{"formula": "Ag2 Ge1 Te3", "sg": "Imm2", "xc": "r2SCAN+rVV10", "lowest phonon frequency among zone-center optical and cell-doubling modes (dispersion-corrected r2SCAN) [cm^-1]": 16}